{"formula": "wurtzite GaN", "sg": "P63mc", "case": "As on N's site next to Ca on Ga's site, charge 0, spin 1/2, about C3v symmetry, nucleus: Ga with 4 N at 1.92 to 2.02 Å, 5.06 Å from the atom with the most spin, mean of 3 alike", "xc": "PBEsol on HSE06 geometries", "quadrupole coupling eQVzz/h of ⁶⁹Ga [MHz]": 15.3, "net spin on the atom (in its Voronoi cell) [electrons]": 0.002}